Within rev-vdW-DF2, a 1T-HfS<sub>2</sub>-monolayer-supported Fe2 cluster (lowest total energy among the structures sampled, no cluster-surface reaction) (remark: the same calculation in r2SCAN+rVV10 missed its lab check; rests on an intact structure that is metastable against reacting with the surface) is found to have a binding energy per atom against isolated adatoms (positive if bound) of -0.45 eV, an energy to detach one atom as an isolated adatom of -0.89 eV, an energy per atom relative to the bulk metal of 1.59 eV and a binding energy per atom against free atoms (positive if bound) of 3.44 eV.